Simulation summary

Formula	System	Functional	Remark	Result
gaseous La(OH)3	name: trihydroxolanthanum	binary-encounter-Bethe (BEB) theory on G0W0 levels//ωB97X-D3(BJ)	not checked against measurements	Maxwellian-averaged ionization rate coefficient at an electron temperature of 2 eV 3.5e-16 m³/s; Maxwellian-averaged ionization rate coefficient at an electron temperature of 3 eV 2.8e-15 m³/s; Maxwellian-averaged ionization rate coefficient at an electron temperature of 5 eV 1.7e-14 m³/s; Maxwellian-averaged ionization rate coefficient at an electron temperature of 10 eV 8.5e-14 m³/s
vacant O site near the interface of orthorhombic-phase Hf0.5Zr0.5O2(100) on amorphous SiO2	0.6 Å into the amorphous SiO2 from interface 1	HSE06 hybrid DFT	one site in one model; shallow levels aren't counted; includes a wider rearrangement of the stack	lowest-formation-energy charge state at the VBM of orthorhombic Hf0.5Zr0.5O2 2 e; preferred charge state with E_F at the bottom of the conduction band of orthorhombic Hf0.5Zr0.5O2 0.00 e
reaction MoO2(acac)2* → MoO2(CH3C(O)CHC(CH2)O)(acac)* + H* on Mo(321) precovered with 7.8 O per nm²	1.67 nm² cell, acac: acetylacetonate	rev-vdW-DF2	this method missed its lab check on clean surfaces' barriers	E_TS − E_IS, with the adsorbed reactant as initial state 0.37 eV; E_TS relative to the gas-phase reactant -3.19 eV
exchange reaction TiHCl3(g) + BH3(g) → TiH2Cl2(g) + BH2Cl(g)	-	ωB97M-V//ωB97X-D3(BJ)	not checked against measurements	ΔH_rxn at 298 K 89.1 kJ mol⁻¹; ΔG of reaction at 100 °C and 1 bar 81.7 kJ mol⁻¹; ΔG of reaction at 200 °C and 1 bar 79.5 kJ mol⁻¹; ΔG of reaction at 300 °C and 1 bar 77.3 kJ mol⁻¹; ΔG of reaction at 400 °C and 1 bar 75.0 kJ mol⁻¹
Li-Hf co-doped h-BN-like GaN (8.33% Li, 16.7% Hf of cation sites), constrained to be planar	stress-free, one quasi-random Ga36Hf8Li4N48 cell	r²SCAN+rVV10	-	ECN of Ga 3.8; mean Ga bond length 1.970 Å; ECN of Hf 4.5; mean Hf bond length 2.088 Å; ECN of Li 4.3; mean Li bond length 2.110 Å
amorphous InGaO_x (In/Ga = 3/1)	In atom (bonded to 5 O; 3.54 Å from the defect) at interstitial H (charge -1; as H on metal; nearest metals In at 1.7 Å, In at 2.0 Å, In at 3.0 Å, In at 3.3 Å and In at 3.4 Å)	HSE06 on r²SCAN geometries	such values missed their lab check, which had only other elements; a learned potential made the glass; usually not the lowest form at this charge	QCC C_Q for In-115 -98 MHz
amorphous In-Ga-Zn oxide (In:Ga:Zn = 2:1:1)	In atom (bonded to 5 O; 3.90 Å from the defect) at an O vacancy with one H 2.3 Å away (charge -1; as H on metal; the missing O was bonded to 1 In, 1 Ga and 1 Zn; the metals nearest to the vacant site are Ga at 1.6 Å, In at 1.8 Å, Zn at 2.6 Å, Zn at 2.9 Å and Ga at 3.4 Å)	HSE06 on r²SCAN geometries	such values missed their lab check, which had only other elements; a learned potential made the glass; metals trap two of the electrons, and in HSE06 such forms are almost never as stable as charge +1	QCC C_Q for In-115 -332 MHz
amorphous Ga-Zn oxide (Ga:Zn = 1:5)	Zn atom (bonded to 4 O at 1.90 to 2.14 Å), defect-free, quenched sample 6	LAK on r²SCAN geometries	such values missed their lab check; a learned potential made the glass	⁶⁷Zn quadrupolar coupling constant C_Q 25.4 MHz